Mg2MnAl3 in Ama2 / r2SCAN meta-GGA / bulk modulus 69 GPa
Be<sub>2</sub>CoFe<sub>4</sub>Si in I4/mcm / r2SCAN meta-GGA / bulk modulus 167 GPa
Mg<sub>2</sub>(CH<sub>2</sub>O<sub>2</sub>N)(BO<sub>3</sub>) in Ama2 / r2SCAN+rVV10 / bulk modulus 51 GPa
polylithionite-1M (AlLi<sub>2</sub>KSi<sub>4</sub>O<sub>10</sub>F<sub>2</sub>) in C2 / r2SCAN+rVV10 / bulk modulus 68 GPa
VTi<sub>3</sub>N<sub>4</sub> in Pm-3m / r2SCAN meta-GGA / bulk modulus 289 GPa
Cr2N in P-31m / r2SCAN meta-GGA / bulk modulus 178 GPa; vs experiment: bulk modulus 275 GPa
AlFe<sub>4</sub>Ta<sub>2</sub>Si in P4/mmm / r2SCAN meta-GGA / bulk modulus 177 GPa
MgNb3Fe2Co2Al16 in P4/mmm / r2SCAN meta-GGA / bulk modulus 127 GPa
GaMg<sub>3</sub>N<sub>3</sub> in Cc / r2SCAN meta-GGA / bulk modulus 125 GPa
MoNi<sub>3</sub>O<sub>6</sub> in R3 / r2SCAN meta-GGA / bulk modulus 176 GPa
Al<sub>2</sub>CaTe<sub>4</sub> in P4/nbm / r2SCAN+rVV10 / bulk modulus 31 GPa
Cu<sub>2</sub>Y<sub>2</sub>O<sub>5</sub> in P2<sub>1</sub>/m / r2SCAN+U / bulk modulus 127 GPa
TlLiBr<sub>4</sub> in P2<sub>1</sub>/c / r2SCAN+rVV10 / bulk modulus 14 GPa
Ca2Cu3Mn3Ti2Tc6O24 in R-3 / r2SCAN+U / bulk modulus 216 GPa
Co<sub>2</sub>B<sub>6</sub>O<sub>12</sub>ClF<sub>2</sub>N in R3 / r2SCAN+U+rVV10 / bulk modulus 70 GPa
YRbO<sub>2</sub> in R-3m / r2SCAN meta-GGA / bulk modulus 88 GPa